{"compound": "Cu(111) surface carrying 9.1 adsorbed bromine atoms per nm², with no termination before adsorption", "system": "removal of one surface atom as CuBr(g), in-plane supercell area: 0.66 nm2", "method": "rev-vdW-DF2//r2SCAN+rVV10", "remark": "not checked against measurements; a rebuilt layer, which a real surface needn't reach; an upper bound", "removal energy (at the easiest site found, with any ligands taken from the surface) [eV]": 1.62}
{"compound": "Si(111), with one H on each top Si atom, after replacing 2.6 H per nm² by I", "system": "removal of one surface atom as SiI2(g), 1.15 nm² cell", "method": "rev-vdW-DF2//r2SCAN+rVV10", "remark": "not checked against measurements; an upper bound", "removal energy (at the easiest site found, with any ligands taken from the surface) [eV]": 6.52}
{"compound": "2×1-reconstructed Si0.5Ge0.5(100) surface, one H per dimer atom, after 4.9 H per square nanometre are replaced by F", "system": "removal of one surface atom as GeF4(g), in-plane supercell area: 1.23 nm2", "method": "RPBE//r2SCAN+rVV10", "remark": "not checked against measurements; a rebuilt layer, which a real surface needn't reach; an upper bound; one random arrangement of the alloy", "removal energy (at the easiest site found, with any ligands taken from the surface) [eV]": 5.30}